First-principles data

- Ca₂Ni₂Zn (Immm): r2SCAN density of states within about 0.4 eV of the Fermi energy 0.519 states/eV per atom